[rev-vdW-DF2] beta-lead monoxide: calculated band gap = 2.00 eV [experiment: band gap 2.7 eV (β-PbO massicot, orthorhombic)]